DFT results

## amorphous ZrO<sub>2</sub> on an amorphous Al<sub>2</sub>O<sub>3</sub> substrate, Al atom (bonded to 3 O at 1.82 to 1.98 Å and 1 Al at 2.77 Å; 1.4 Å from the defect's centre; 2.9 Å into the amorphous Al2O3 from the interface) at an O vacancy (charge 0; 3.1 Å into the amorphous Al2O3 from the interface) in a stack
PBEsol ΔSCF on HSE06 geometries results
remark: atoms' shifts narrowly missed their lab check; one small model of the interface; includes a wider rearrangement of the stack; the frozen core made Al's shifts 12% off in test molecules
core-level Al 2p binding-energy shift (relative to the mean line inside the amorphous Al2O3 without the defect): -0.88 eV
initial-state part of the Al 2p shift (relative to the mean line inside the amorphous Al2O3 without the defect): -0.24 eV
final-state (screening) part of the Al 2p shift (relative to the mean line inside the amorphous Al2O3 without the defect): -0.64 eV